{"formula": "oxygen atom at a regular site near the amorphous Al2O3/amorphous InGaZn4O7 interface", "case": "3.0 Å into the amorphous Al2O3 from interface 1, total charge +1, reaction: O-H → H on another O, sought towards the channel's middle", "xc": "HSE06 + transition-state theory with a kT/h prefactor", "remark": "one path at one site in one model; not checked against measurements", "lg(k_f/s⁻¹), ZPE-corrected, at 125 °C": 9.7, "lg(k_f/s⁻¹), ZPE-corrected, at 400 °C": 11.3, "log10 of the backward rate constant in s⁻¹, including ZPE correction, at 125 °C": -7.3, "log10 of the backward rate constant in s⁻¹, including ZPE correction, at 400 °C": 1.2}
{"formula": "Ru(tmm)(CO)3 adsorbed on Al-terminated RuAl(100)", "case": "tmm: trimethylenemethane", "xc": "rev-vdW-DF2", "ΔZPE_ads [eV]": -0.05, "q_ads (Bader) [e]": -1.73, "ΔΦ upon adsorption (1 adsorbate per 1.61 nm²) [eV]": 0.47, "largest harmonic frequency of the adsorbed species [cm-1]": 3125}
{"formula": "H at an interstitial site in amorphous In-Ga-Zn oxide (In:Ga:Zn = 4:1:1 at. ratio)", "case": "174-atom model no. 4", "xc": "r2SCAN meta-GGA", "remark": "a learned potential made the glass; not checked against measurements; the RPA puts such levels lower in energy", "position of the (+1/-1) defect level below the bottom of the conduction band (energetically most favourable site for each charge, hydride centres only at -1) [eV]": -1.30}
{"formula": "a-HfO2 with a surface OH coverage of 6.7 per nm²", "case": "reaction O-H* + HfCp2Me2 → O-Hf(C5H5)2Me* + CH4 (HfCp2Me2 = bis(cyclopentadienyl)dimethylhafnium) at a full inhibitor layer of acetic acid (bound by AcOH + OH* → C2H3O2* + H2O; 6.7 per nm²), less one molecule per cell,, at a gas pressure of 10 Pa, in a 1.19 nm² simulation cell", "xc": "transition-state theory on HSE06-D3(BJ)//r2SCAN+rVV10", "remark": "not checked against measurements; a surface atom is drawn up, over an unknown barrier; an unconfirmed saddle; one patch of a glass that a learned potential made; with estimated vibrations", "log10 of the site-normalised net rate (s⁻¹) at 150 °C, parallel reactions not considered": -12.0, "log10 of the site-normalised net rate (s⁻¹) at 250 °C, parallel reactions not considered": -10.2, "log10 of the site-normalised net rate (s⁻¹) at 350 °C, parallel reactions not considered": -8.9}
{"formula": "initially clean diamond(100)-(2×1) with symmetric dimers after adsorption of 11.9 H atoms per nm²", "case": "removal of one surface atom as CH(g), 1.01 nm^2 surface supercell", "xc": "HSE06//r2SCAN+rVV10", "remark": "not checked against measurements; an upper bound; r2SCAN+rVV10's magnetism here may be an artefact", "energy required for removal at the least strongly held site found, any ligands being taken from the surface [eV]": 10.93}
{"formula": "bare Cu(111) versus amorphous Al2O3 with 7.2 OH per nm²", "case": "initial uptake of HfCl4 after the inhibitor pyridine (100 Pa; a full layer wherever it stays), precursor at 10 Pa", "xc": "transition-state theory on optB88-vdW//r2SCAN+rVV10 (no better than guessing on published processes)", "remark": "r2SCAN+rVV10 missed its lab check on sticking probabilities; first steps on ideal surfaces, not a film's selectivity; one patch of a glass that a learned potential made; the limits are for a further step that takes 1 s or no time; the slab has a lower form; this approach missed its lab check on selectivity; uptake on Al2O3 may be too high; uptake on Cu(111) is rough", "log10 uptake-rate ratio, Cu(111) over Al2O3, at 150 °C (lower bound)": -8.1, "log10 uptake-rate ratio, Cu(111) over Al2O3, at 250 °C (lower bound)": -9.6, "log10 uptake-rate ratio, Cu(111) over Al2O3, at 350 °C (lower bound)": -10.6, "upper estimate of log10 of the uptake rate on Cu(111) relative to Al2O3 at 150 °C": 0.0, "upper estimate of log10 of the uptake rate on Cu(111) relative to Al2O3 at 250 °C": 0.0, "upper estimate of log10 of the uptake rate on Cu(111) relative to Al2O3 at 350 °C": 0.0}
{"formula": "monoclinic (P21/c) Hf0.5Zr0.5O2 with Y on 12.5% of the cation sites and compensating vacancies on 3.12% of the O sites", "case": "clamped to the polar phase's (001) plane at -2% biaxial strain, in its own lowest orientation, one quasi-random Hf14Zr14Y4O62 cell", "xc": "r2SCAN+rVV10", "effective coordination number around Y": 6.6, "average bond length l_av of Y [Å]": 2.259, "effective coordination number around Hf": 6.4, "average bond length l_av of Hf [Å]": 2.100, "effective coordination number around Zr": 6.5, "average bond length l_av of Zr [Å]": 2.117}
{"formula": "amorphous SiO2 with 4.1 OH per nm²", "case": "surface O atom (bonded to Si, and to Hf of the adsorbate; 0.1 Å below the adsorbate-free surface's top heavy atom) beside the adsorbed product of the step O-H* + O-Hf(OMe)3* → (O)2Hf(OMe)2* + MeOH (earlier: Hf(OMe)4 monomer binds at O-H and loses OMe as MeOH), coverage 0.69 per nm²", "xc": "HSE06 ΔSCF on r2SCAN+rVV10 geometries", "remark": "its lab check passed, but had no case like this; one small patch, and a learned potential made the glass; the surface is metastable, as it has a lower form; the product may have lower forms", "E_B(O 1s) (adsorbate-free surface E_vac = 0, calibrated to one experimental line) [eV]": 537.10, "O 1s binding energy shift relative to the substrate peak [eV]": -1.07}
{"formula": "elementary step Al(CH3CH(CH3)O)Cl2* → CH3CH(CH3)O* + AlCl2* on Al3Ti(110) with Al termination", "xc": "optB88-vdW//rev-vdW-DF2", "remark": "this method puts whole depositions too far uphill", "reaction energy E_rxn, non-interacting separate adsorbates [eV]": 0.55}
{"formula": "the gas-phase dissociative ionization e⁻ + EtNH2 → CH3CHNH2⁺ + H + 2 e⁻", "case": "parent molecule: ethylamine", "xc": "ωB97M-V//ωB97X-D3(BJ)", "E_th (thermochemical, 0 K) [eV]": 9.47}
{"formula": "Ag_6/Ge(100)-p(2×2), clean, asymmetric dimers", "case": "minimum-energy piled-up or vertical arrangement", "xc": "r2SCAN+rVV10", "remark": "may include a change of the surface itself; an atom lies within the surface", "shortest Ag-Ag internuclear distance in the cluster [Å]": 2.74, "min. distance to a surface germanium atom [Å]": 2.55, "Σq_Bader over the cluster atoms [e]": 0.39, "net spin magnetisation of the cluster by Hirshfeld partitioning [μB]": 0.0, "adhesion energy from a single-point free-cluster reference at the supported geometry (positive if bound) [eV]": 8.68}
{"formula": "Co guest atoms at the symmetric (10-13)[1-210] tilt boundary of hcp Ru", "case": "solute coverage 1.5 atoms/nm²", "xc": "r2SCAN meta-GGA", "remark": "this method missed its lab check", "segregation energy at the most favorable segregation site, referenced to the lowest-energy bulk Ru site (negative means segregation is favorable) [eV]": -0.36}
{"formula": "fcc Rh(111) with a Cl coverage of 4.0 atoms/nm², randomly deposited and annealed", "case": "mean over 2 configurations, 100 Å² surface unit cell", "xc": "LAK + Boltzmann transport", "remark": "the same calculation in r2SCAN missed its lab check", "degree of diffuse electron scattering, 1 - p (0 when purely specular)": 0.918, "slope of film resistivity versus inverse thickness per surface, thick-film limit [μΩ cm nm]": 4.75}
{"formula": "gas-phase dissociative electron attachment e⁻ + InH2Me → InH2 + CH3⁻", "xc": "ωB97M-V//ωB97X-D3(BJ)", "remark": "not checked against measurements", "E_th (thermochemical, 0 K) [eV]": 2.70}
{"formula": "SiF3CH3 adsorbed on Si-terminated NbSi2(10-12)", "xc": "rev-vdW-DF2", "d(C–H) in the adsorbate [Å]": 1.10, "d(C–Si) in the adsorbate [Å]": 1.83, "d_max(Si-F) within the adsorbate [Å]": 1.60}
{"formula": "amorphous InGaZnO4 generated with a cooling rate of 270 K/ps", "case": "Ga atom (bonded to 4 O at 1.82 to 1.89 Å), no defects, quench #2", "xc": "r2SCAN with semicore states", "remark": "such values missed their lab check; a learned potential made the glass", "⁷¹Ga C_Q [MHz]": 16.3}
{"formula": "an adatom of H on free-standing monolayer 1T-HfSe2", "xc": "rev-vdW-DF2", "remark": "depends on the cell's size; not checked against measurements", "binding energy of the free neutral atom to the sheet (positive if bound) [eV]": 1.42}
{"formula": "wurtzite gallium nitride", "case": "substitutional Cu impurity at the Ga site (CuGa), q = -1, S = 1/2, approximate Cs symmetry", "xc": "DD-PBE0 on HSE06 geometries", "net unpaired spin on all copper atoms combined [electrons]": 0.68, "net unpaired spin on all gallium atoms combined [electrons]": 0.01, "net unpaired spin on all nitrogen atoms combined [electrons]": 0.31}
{"formula": "gaseous BEt2", "case": "name: diethylboron", "xc": "ωB97X-D3(BJ)", "B Hirshfeld charge [e]": 0.11, "sum of Hirshfeld atomic charges within each ethyl group [e]": -0.05, "net Hirshfeld spin population at the B site": 0.73, "Hirshfeld spin population on each ethyl ligand": 0.13}
{"formula": "gaseous Al(iPr)Cl2⁺", "case": "doublet, cation of: dichloro(isopropyl)aluminium", "xc": "ωB97X-D3(BJ)", "Al Hirshfeld charge [e]": 0.63, "sum of Hirshfeld atomic charges over the isopropyl group [e]": 0.54, "Hirshfeld charge on each Cl atom [e]": -0.09, "net Hirshfeld spin population at the Al site": 0.14, "Hirshfeld spin population on the isopropyl ligand": 0.79, "Hirshfeld spin population on each Cl atom": 0.03}
{"formula": "wz-AlN with V_N at the 180° DW on (10-10)", "case": "inversion boundary IDB* with zigzag structure, defect with q = +3, periodic wall area 93 Å² per defect", "xc": "r2SCAN on r2SCAN+rVV10 geometries", "remark": "not checked against measurements; uncorrected for its images' field, which can attract the wall", "binding energy of the defect to the domain wall, positive for attraction [eV]": 0.531, "defect energy offset between the two domains, magnitude [eV]": 0.000}
{"formula": "the gas-phase ion-pair formation e⁻ + TiH2F2 → TiH2F⁺ (rearranged) + F⁻ + e⁻", "xc": "r2SCAN-D4//ωB97X-D3(BJ)", "remark": "not checked against measurements", "E_th (thermochemical, 0 K) [eV]": 10.67}
{"formula": "Si(100)-(2×1), with one NH2 and one H on each dimer, and every NH2 on the same side of the row", "case": "band of the Si-H stretch of SiH bonded to three Si (one mode per cell) at the reacting site before the step N-H* + SiMe3(NMe2) → N-SiMe3* + HNMe2, 1.2 nm² cell", "xc": "rev-vdW-DF2", "harmonic frequency [cm-1]": 2047}
{"formula": "amorphous Si3N4 with 4.3×10¹⁴ cm⁻² NH2 and 4.3×10¹⁴ cm⁻² NH", "case": "reaction N-H* + PCl3 → N-PCl2* + HCl, simulation cell cross-section 1.16 nm²", "xc": "optB88-vdW//r2SCAN+rVV10", "remark": "not checked against measurements; its edge-sharing tetrahedra may be unusually reactive; one patch of a glass that a learned potential made; the slab has a lower form", "net reaction energy with reactants and products at infinite separation [eV]": -0.76}